Simulation summary

Task: estimate the optB88-vdW//rev-vdW-DF2 result for the reaction Rh(C2H4)2(Cp)* → Rh(C2H4)(Cp)* + C2H4* on Rh(211) precovered with 7.9 NH per nm² (simulation cell of 1.78 nm² in the surface plane) (remark: the same calculation in rev-vdW-DF2 missed its lab check on clean surfaces' barriers; the layer rearranges into a higher form than its reference, and a lower one may exist; any barrier to entering the layer is left out).
Answer: energy of the transition state relative to the gas-phase reactant -0.01 eV

Task: estimate the r2SCAN molecular dynamics result for the recoil ejection of Br from the surface of hydroxylated monoclinic HfO2(001), with 7.6 bridging OH per nm², then modified (OH replaced by Br: 3.8 per nm²) (Br recoil perpendicular to and away from the surface, site 0.87 Å below the outermost atom, 2 Br–Hf surface bonds, cell area 1.06 nm², 0 K) (remark: not checked against measurements; the fragment may still share charge with the slab where its flight was stopped).
Answer: threshold recoil energy 6.14 eV and ratio of the threshold recoil energy to the frozen-atom removal energy 1.13

Task: estimate the r2SCAN+rVV10 result for the band of the bend of CH bonded to two C and Hf (mixed with the C-C stretch of CH bonded to two C and Hf; the highest in wavenumber of 5 such; 2 modes per cell) at the reacting site before the step O-Hf(C5H5)(OH)2* + H2O → O-Hf(OH)3* + CpH (earlier: HfCp(NMe2)3 binds at O-H and loses NMe2 as HNMe2, then H2O replaces the grafted group's NMe2 with OH, releasing HNMe2 (twice)) on low-cristobalite SiO2(101) (single-silanol coverage: 4.9 nm⁻²) (lateral cell size 1.6 nm²) (remark: not checked against measurements).
Answer: infrared intensity (per cell, field normal to the surface) 1.0 km/mol

Q: What does r2SCAN+rVV10//rev-vdW-DF2 give for the reaction SiIOCH3* → SiOCH3* + I* on Si-terminated ZrSi2(021) (axes c < a < b) (remark: the same calculation in rev-vdW-DF2 missed its lab check)?
A: The activation barrier from the adsorbed reactant is 0.27 eV.

Q: What does r2SCAN give for a Si dangling bond backed by two C and one O near the interface of SiO2 on the (001) face of 3C-SiC (0.7 Å into the 3C-SiC from interface 1, total charge 0, reaction: Si• + H2 → Si-H + H) (remark: one path at one site in one model; the end is hardly a minimum; only H's modes are counted; the same calculation in HSE06 missed its lab check)?
A: The zero-point correction to the forward barrier (with hydrogen) is -0.112 eV, the zero-point correction to the forward barrier (with deuterium) is -0.079 eV, the zero-point correction to the reverse barrier (with hydrogen) is -0.037 eV, the zero-point correction to the reverse barrier (with deuterium) is -0.026 eV, the zero-point correction to the reaction energy (with hydrogen) is -0.075 eV and the zero-point correction to the reaction energy (with deuterium) is -0.053 eV.

Task: estimate the binary-encounter-Bethe (BEB) theory on G0W0 levels//ωB97X-D3(BJ) result for gaseous TeOF3 (name: trifluorooxotellurium) (remark: this method missed its lab check).
Answer: peak total electron-impact ionization cross section 8.67 Å²

Q: What does rev-vdW-DF2 give for the band of the symmetric C-H stretch of CH3 bonded to Pt (2 modes per cell) at the reacting site after the step Pt(MeCp)Me3 → Pt(MeCp)Me2* + Me* on Ru(0001), with a quarter layer of O in hcp hollows (2×2) (1.0 nm² cell) (remark: the product may have lower forms)?
A: The mean length of the stretching bonds is 1.101 Å.

Q: What does HSE06 on r2SCAN geometries give for an O atom (bonded to 3 Ga at 1.86 to 1.95 Å) in amorphous Ga2O3 (defect-free, quenched sample 5) (remark: such values missed their lab check; a learned potential made the glass)?
A: The quadrupole coupling C_Q of ¹⁷O is 5.57 MHz.

Q: What does HSE06 on r2SCAN+rVV10 geometries give for Mg-doped polar orthorhombic (Pca2_1) ZrO2 with Mg on 3.12% of cation sites, compensating vacancies on 1.56% and uncompensated vacancies on 3.12% of the O sites (no applied stress, Zr31MgO61 quasirandom supercell (one configuration), homogeneous reversal via polar-spacer layer interchange) (remark: not checked against measurements)?
A: The switching barrier is 36.3 meV per formula unit.

Q: What does r2SCAN+rVV10 give for the etch step (*NH)(*O)Si(OH)2 + H2O(g) → (*NH)Si(OH)3 + *OH (H2O breaking the Si-O back bond; once the site has reacted with 1 H2O) on a-Si2N2O slab carrying 1.7 NH2, 3.4 OH and 3.4 NH per nm² of surface (initial coordination shell of the reacting Si: 3 O at 1.62, 1.63 and 1.66 Å plus 1 N at 1.71 Å, scissile bond 1.66 Å, supercell area 1.18 nm²) (remark: not checked against measurements; one patch of a glass that a learned potential made; one site of one small amorphous model; the surface is metastable, as it has a lower form)?
A: The adsorption energy before reaction (negative if bound) is -0.75 eV and the reaction energy (from the separated reactants to the product, at the best site found) is -0.21 eV.

Task: estimate the PBEsol result for a single Ni adatom on bare Si(100), with buckled dimers (p(2×2)) (remark: the same calculation in r2SCAN+rVV10 missed its lab check on barriers; the adatom is metastable, as it's lower once it enters or rearranges the surface; it may sink or react before it hops; it lies within the top layers, so is no ordinary adatom).
Answer: hopping diffusion barrier in the easiest direction 0.720 eV

Q: What does RPBE on rescaled rev-vdW-DF2 geometries give for Al in place of one Ta atom 3.7 Å below the N-terminated ε-TaN(10-11) surface (remark: the same calculation in rev-vdW-DF2 missed its lab check on pure metals)?
A: The substitution energy (Al taken from solid Al, Ta returned to solid Ta) is 1.77 eV.